First-principles data

r2SCAN run on substitutional Mg on an Zn site with added H near the amorphous Al2O3/amorphous InGaZn4O7 interface, 2.4 Å into the amorphous InGaZn4O7 from interface 1 (remark: one site in one model; not checked against measurements) finished: binding energy (positive if bound) relative to interstitial H 6.9 Å into the amorphous InGaZn4O7, Fermi level at the VBM of amorphous InGaZn4O7 = -0.16 eV, H binding energy relative to interstitial H 6.9 Å into a-InGaZn4O7, positive if bound, EF at midgap of a-InGaZn4O7 = -0.16 eV, binding energy of H relative to interstitial H at 6.9 Å into the amorphous InGaZn4O7, positive for bound, EF at the a-InGaZn4O7 CBM = -0.16 eV